Simulation summary

formula  symmetry  case  functional  remark  result  experiment
Er2O2Se (erbium oxyselenide)  #164  evaluated at temperature T = 600 K  DFT (r2SCAN)  -  lattice contribution to the thermal conductivity 7.1 W m-1 K-1; phonon thermal conductivity of the isotopically pure crystal 7.2 W m-1 K-1; lattice thermal conductivity at a grain size of 100 nm 5.3 W m-1 K-1; phonon thermal diffusivity 3.0 mm²/s; volumetric specific heat at constant volume 2.39 MJ/(m³ K); anharmonic phonon linewidth as a percentage of phonon frequency (weighted by heat capacity) 2.4  -
Al2Si4O10(O2)  P-1  at 300 K  r²SCAN+rVV10  -  phonon thermal conductivity along the a axis 27 W m-1 K-1; κph ∥ b 28 W m-1 K-1; c-axis phonon thermal conductivity kph 3.1 W m-1 K-1  -
Ca3Si2P4  #14  evaluated at temperature T = 600 K  DFT (r2SCAN)  -  phonon thermal conductivity along the a axis 3.1 W m-1 K-1; κph ∥ b 3.0 W m-1 K-1; c-axis phonon thermal conductivity kph 3.6 W m-1 K-1  -
sodium neodymium sulfide NaNdS2  #166  evaluated at temperature T = 300 K  DFT (r2SCAN)  -  lattice contribution to the thermal conductivity 3.3 W m-1 K-1; phonon thermal conductivity of the isotopically pure crystal 3.4 W m-1 K-1; lattice thermal conductivity at a grain size of 100 nm 2.4 W m-1 K-1; phonon thermal diffusivity 2.1 mm²/s; volumetric specific heat at constant volume 1.59 MJ/(m³ K); anharmonic phonon linewidth as a percentage of phonon frequency (weighted by heat capacity) 2.7  -
CrSiF6  P-1  at 600 K  r²SCAN+U  -  lattice contribution to the thermal conductivity 2.1 W m-1 K-1; phonon thermal conductivity of the isotopically pure crystal 2.1 W m-1 K-1; lattice thermal conductivity at a grain size of 100 nm 2.0 W m-1 K-1; phonon thermal diffusivity 0.65 mm²/s; volumetric specific heat at constant volume 3.25 MJ/(m³ K); anharmonic phonon linewidth as a percentage of phonon frequency (weighted by heat capacity) 6.7  -
RhAsS  #29  evaluated at temperature T = 600 K  DFT (r2SCAN)  -  phonon thermal conductivity along the a axis 13 W m-1 K-1; κph ∥ b 12 W m-1 K-1; c-axis phonon thermal conductivity kph 14 W m-1 K-1  -
ErBi2O4Cl  P4/mmm  at 300 K  DFT (r2SCAN)  -  lattice contribution to the thermal conductivity 6.5 W m-1 K-1; phonon thermal conductivity of the isotopically pure crystal 6.5 W m-1 K-1; lattice thermal conductivity at a grain size of 100 nm 4.8 W m-1 K-1; phonon thermal diffusivity 3.0 mm²/s; volumetric specific heat at constant volume 2.13 MJ/(m³ K); anharmonic phonon linewidth as a percentage of phonon frequency (weighted by heat capacity) 2.8  -
MgFeAlO4  P4122  at 300 K  r²SCAN+U  -  phonon thermal conductivity along the a axis 20 W m-1 K-1; κph ∥ b 20 W m-1 K-1; c-axis phonon thermal conductivity kph 22 W m-1 K-1  -
Ba4TeS3  #65  evaluated at temperature T = 300 K  r²SCAN+rVV10  -  phonon thermal conductivity along the a axis 3.0 W m-1 K-1; κph ∥ b 2.5 W m-1 K-1; c-axis phonon thermal conductivity kph 3.2 W m-1 K-1  -
copper magnesium oxide Cu2MgO4  #88  evaluated at temperature T = 300 K  DFT (r2SCAN)  -  lattice contribution to the thermal conductivity 6.1 W m-1 K-1; phonon thermal conductivity of the isotopically pure crystal 6.2 W m-1 K-1; lattice thermal conductivity at a grain size of 100 nm 4.6 W m-1 K-1; phonon thermal diffusivity 1.9 mm²/s; volumetric specific heat at constant volume 3.21 MJ/(m³ K); anharmonic phonon linewidth as a percentage of phonon frequency (weighted by heat capacity) 2.2  -
CuMgSe2O8  #14  evaluated at temperature T = 600 K  DFT (r2SCAN)  -  phonon thermal conductivity along the a axis 2.2 W m-1 K-1; κph ∥ b 2.4 W m-1 K-1; c-axis phonon thermal conductivity kph 2.5 W m-1 K-1  -
chalcopyrite BeGeAs2  -  evaluated at temperature T = 300 K  DFT (r2SCAN)  -  lattice contribution to the thermal conductivity 46 W m-1 K-1; phonon thermal conductivity of the isotopically pure crystal 49 W m-1 K-1; lattice thermal conductivity at a grain size of 100 nm 14 W m-1 K-1; phonon thermal diffusivity 26 mm²/s; volumetric specific heat at constant volume 1.79 MJ/(m³ K); anharmonic phonon linewidth as a percentage of phonon frequency (weighted by heat capacity) 0.24  -
NASICON-type magnesium titanium phosphate  -  evaluated at temperature T = 600 K  DFT (r2SCAN)  -  lattice contribution to the thermal conductivity 1.9 W m-1 K-1; phonon thermal conductivity of the isotopically pure crystal 1.9 W m-1 K-1; lattice thermal conductivity at a grain size of 100 nm 1.8 W m-1 K-1; phonon thermal diffusivity 0.67 mm²/s; volumetric specific heat at constant volume 2.85 MJ/(m³ K); anharmonic phonon linewidth as a percentage of phonon frequency (weighted by heat capacity) 5.9  -
pyrochlore Ru2Tm2O7  -  evaluated at temperature T = 600 K  DFT (r2SCAN)  -  lattice contribution to the thermal conductivity 2.4 W m-1 K-1; phonon thermal conductivity of the isotopically pure crystal 2.4 W m-1 K-1; lattice thermal conductivity at a grain size of 100 nm 1.9 W m-1 K-1; phonon thermal diffusivity 0.72 mm²/s; volumetric specific heat at constant volume 3.34 MJ/(m³ K); anharmonic phonon linewidth as a percentage of phonon frequency (weighted by heat capacity) 6.9  -
Ru(TeO3)2  P21/c  at 300 K  DFT (r2SCAN)  -  phonon thermal conductivity along the a axis 7.0 W m-1 K-1; κph ∥ b 2.9 W m-1 K-1; c-axis phonon thermal conductivity kph 4.5 W m-1 K-1  -
YPSe2S2  #2  evaluated at temperature T = 300 K  r²SCAN+rVV10  -  lattice contribution to the thermal conductivity 2.0 W m-1 K-1; phonon thermal conductivity of the isotopically pure crystal 2.0 W m-1 K-1; lattice thermal conductivity at a grain size of 100 nm 1.4 W m-1 K-1; phonon thermal diffusivity 1.4 mm²/s; volumetric specific heat at constant volume 1.43 MJ/(m³ K); anharmonic phonon linewidth as a percentage of phonon frequency (weighted by heat capacity) 1.9  -
Cr3Cu2GeS8  #166  evaluated at temperature T = 300 K  DFT (r2SCAN)  metallic, and in good metals electrons carry most of the heat; the lattice part leaves out scattering by electrons, so may be too high  lattice contribution to the thermal conductivity 13 W m-1 K-1; phonon thermal conductivity of the isotopically pure crystal 13 W m-1 K-1; lattice thermal conductivity at a grain size of 100 nm 5.1 W m-1 K-1; phonon thermal diffusivity 6.1 mm²/s; volumetric specific heat at constant volume 2.13 MJ/(m³ K); anharmonic phonon linewidth as a percentage of phonon frequency (weighted by heat capacity) 1.2  -
corundum-type diindium trioxide  #167  evaluated at temperature T = 600 K  DFT (r2SCAN)  -  phonon thermal conductivity along the a axis 7.2 W m-1 K-1; κph ∥ b 7.2 W m-1 K-1; c-axis phonon thermal conductivity kph 7.1 W m-1 K-1  -
hexagonal WSi2  P6222  at 300 K  DFT (r2SCAN)  -  lattice contribution to the thermal conductivity 14 W m-1 K-1; phonon thermal conductivity of the isotopically pure crystal 15 W m-1 K-1; lattice thermal conductivity at a grain size of 100 nm 8.2 W m-1 K-1; phonon thermal diffusivity 5.4 mm²/s; volumetric specific heat at constant volume 2.65 MJ/(m³ K); anharmonic phonon linewidth as a percentage of phonon frequency (weighted by heat capacity) 0.72  WSi2 (tetragonal, I4/mmm): thermal conductivity 0.48 W/(cm K)
Fe2Se3S  #6  evaluated at temperature T = 300 K  DFT (r2SCAN)  -  phonon thermal conductivity along the a axis 20 W m-1 K-1; κph ∥ b 28 W m-1 K-1; c-axis phonon thermal conductivity kph 20 W m-1 K-1  -
Mg2SeS  I-42d  at 300 K  DFT (r2SCAN)  -  phonon thermal conductivity along the a axis 14 W m-1 K-1; κph ∥ b 14 W m-1 K-1; c-axis phonon thermal conductivity kph 14 W m-1 K-1  -
Ga2Al2GeO8  C2/m  at 300 K  DFT (r2SCAN)  -  phonon thermal conductivity along the a axis 14 W m-1 K-1; κph ∥ b 35 W m-1 K-1; c-axis phonon thermal conductivity kph 17 W m-1 K-1  -
Sr-Mn-Sn compound SrMnSn  #129  evaluated at temperature T = 600 K  DFT (r2SCAN)  -  phonon thermal conductivity along the a axis 2.2 W m-1 K-1; κph ∥ b 2.2 W m-1 K-1; c-axis phonon thermal conductivity kph 1.2 W m-1 K-1  -
CoCrO4 (cobaltous chromate)  #63  evaluated at temperature T = 300 K  r²SCAN+U  -  lattice contribution to the thermal conductivity 8.5 W m-1 K-1; phonon thermal conductivity of the isotopically pure crystal 8.6 W m-1 K-1; lattice thermal conductivity at a grain size of 100 nm 5.8 W m-1 K-1; phonon thermal diffusivity 3.4 mm²/s; volumetric specific heat at constant volume 2.54 MJ/(m³ K); anharmonic phonon linewidth as a percentage of phonon frequency (weighted by heat capacity) 1.8  -
skippenite (Bi2TeSe2)  R-3m  at 600 K  r²SCAN+rVV10  -  lattice contribution to the thermal conductivity 0.89 W m-1 K-1; phonon thermal conductivity of the isotopically pure crystal 0.89 W m-1 K-1; lattice thermal conductivity at a grain size of 100 nm 0.74 W m-1 K-1; phonon thermal diffusivity 0.67 mm²/s; volumetric specific heat at constant volume 1.33 MJ/(m³ K); anharmonic phonon linewidth as a percentage of phonon frequency (weighted by heat capacity) 7.7  -
Sc4N2Se3  #12  evaluated at temperature T = 600 K  DFT (r2SCAN)  -  phonon thermal conductivity along the a axis 2.1 W m-1 K-1; κph ∥ b 3.2 W m-1 K-1; c-axis phonon thermal conductivity kph 2.4 W m-1 K-1  -
Ca3La3(BO3)5  P63mc  at 600 K  DFT (r2SCAN)  -  lattice contribution to the thermal conductivity 1.3 W m-1 K-1; phonon thermal conductivity of the isotopically pure crystal 1.3 W m-1 K-1; lattice thermal conductivity at a grain size of 100 nm 1.2 W m-1 K-1; phonon thermal diffusivity 0.41 mm²/s; volumetric specific heat at constant volume 3.03 MJ/(m³ K); anharmonic phonon linewidth as a percentage of phonon frequency (weighted by heat capacity) 5.7  -
WC-type molybdenum monocarbide  -  evaluated at temperature T = 600 K  DFT (r2SCAN)  metallic, and in good metals electrons carry most of the heat; by r2SCAN, their part is 87 W/(m K) at 300 K; the lattice part leaves out scattering by electrons, so may be too high  lattice contribution to the thermal conductivity 100 W m-1 K-1; phonon thermal conductivity of the isotopically pure crystal 160 W m-1 K-1; lattice thermal conductivity at a grain size of 100 nm 46 W m-1 K-1; phonon thermal diffusivity 29 mm²/s; volumetric specific heat at constant volume 3.62 MJ/(m³ K); anharmonic phonon linewidth as a percentage of phonon frequency (weighted by heat capacity) 0.33  -
LaOS  #64  evaluated at temperature T = 600 K  DFT (r2SCAN)  -  phonon thermal conductivity along the a axis 1.8 W m-1 K-1; κph ∥ b 3.5 W m-1 K-1; c-axis phonon thermal conductivity kph 3.5 W m-1 K-1  -
Cu2MnGeS4  Pmn21  at 300 K  DFT (r2SCAN)  -  lattice contribution to the thermal conductivity 5.7 W m-1 K-1; phonon thermal conductivity of the isotopically pure crystal 5.7 W m-1 K-1; lattice thermal conductivity at a grain size of 100 nm 2.7 W m-1 K-1; phonon thermal diffusivity 2.9 mm²/s; volumetric specific heat at constant volume 1.97 MJ/(m³ K); anharmonic phonon linewidth as a percentage of phonon frequency (weighted by heat capacity) 2.8  -
CdMgTeSe  #9  evaluated at temperature T = 300 K  r²SCAN+rVV10  -  lattice contribution to the thermal conductivity 4.3 W m-1 K-1; phonon thermal conductivity of the isotopically pure crystal 4.4 W m-1 K-1; lattice thermal conductivity at a grain size of 100 nm 2.1 W m-1 K-1; phonon thermal diffusivity 3.3 mm²/s; volumetric specific heat at constant volume 1.29 MJ/(m³ K); anharmonic phonon linewidth as a percentage of phonon frequency (weighted by heat capacity) 1.5  -
Ti2Ni2GeSb  I-42d  at 300 K  DFT (r2SCAN)  metallic, and in good metals electrons carry most of the heat; the lattice part leaves out scattering by electrons, so may be too high  lattice contribution to the thermal conductivity 9.7 W m-1 K-1; phonon thermal conductivity of the isotopically pure crystal 10 W m-1 K-1; lattice thermal conductivity at a grain size of 100 nm 5.9 W m-1 K-1; phonon thermal diffusivity 4.1 mm²/s; volumetric specific heat at constant volume 2.39 MJ/(m³ K); anharmonic phonon linewidth as a percentage of phonon frequency (weighted by heat capacity) 0.59  -